Ag<sub>2</sub>GeSeS<sub>2</sub> in #36 by r2SCAN -> density 5.07 g/cm³, energy above competing phases 9 meV/atom, cohesive energy 3.29 eV/atom
ZrNbC2 in R-3m by r2SCAN -> density 7.15 g/cm³, energy above competing phases -4 meV/atom, cohesive energy 7.67 eV/atom, states at Fermi level 0.31 per eV per atom